Calculated properties

With r2SCAN, we obtain for TiMnRh2 (Fm-3m) a colour CIELAB (L*) of 79, a colour CIELAB (a*) of -4, a colour CIELAB (b*) of -1 and a colour CIELAB (C*) of 4. With r2SCAN, we obtain for CaNi5Ga7 (Imm2) a colour CIELAB (L*) of 76, a colour CIELAB (a*) of 4, a colour CIELAB (b*) of 3 and a colour CIELAB (C*) of 5. With r2SCAN, we obtain for Al7RhLa2 (P-4m2) a colour CIELAB (L*) of 82, a colour CIELAB (a*) of -2, a colour CIELAB (b*) of 7 and a colour CIELAB (C*) of 8. Calculations on Zn3NiNb2 (P6_3/mmc) with r2SCAN yield a colour CIELAB (L*) of 79, a colour CIELAB (a*) of 0.00, a colour CIELAB (b*) of 4 and a colour CIELAB (C*) of 4.